{"compound": "Si: silicon with 1 In and 2 Si added, in charge state +2, structure 5bba5c", "method": "PBEsol", "energy relative to the initial configuration [eV]": -1.38}